DFT results

| Formula | Space group | Case | Functional | Average nearest-neighbor distance ⟨dNN⟩ [angstrom] | Film thickness (nucleus to nucleus) [angstrom] | Minimum nearest-neighbour distance [angstrom] |
|---|---|---|---|---|---|---|
| ZrWC2 | P-6m2 | (11-20) face, 7.6-Å-thick slab | PBEsol | 2.111 | 6.374 | 1.982 |
| TiTaN2 | P-3m1 | (10-10) surface, 12.7 Å film | PBE | 2.139 | 11.41 | 2.022 |